Simulation summary

Crystal	Symmetry	System	Theory	Remark	Calculated VBM–CBM gap [eV]
UNCl	P4/nmm	-	HSE06 hybrid DFT	doubtful	0.71
Cr₃MnSe₈	R-3m, #166	-4.5% equibiaxial strain in (0001), other strain components zero	HSE06 hybrid DFT	-	0.00
NaScSe₂	P6₃/mmc, #194	using the NaScS₂ cell parameters	TM	-	0.96
Ru2Co3Si10	R-3m	-	AM05	-	0.00
CaScAuSe₃	P2₁/m, #11	-	HSE06 hybrid DFT	-	0.19
TiCu₄Al₃	P4/mmm, #123	-	DFT (PBEsol)	-	0.00
LiTlO	P6₃mc, #186	-	HSE06+D3	-	1.92
Mg2Zn4Se5Te	Cm	+1% biaxial strain in the (100) plane	TM	-	1.26
Au₂MgSiSeTe₃	P1, #1	-	TPSSh	-	1.39
Li₂CaGe	Fm-3m, #225	-	HSE06 hybrid DFT	-	0.35
BaSrIrO4	I4mm	-	r2SCAN meta-GGA	-	0.00
CsVCl₆	F-43m, #216	-	DFT (PBEsol)	-	0.90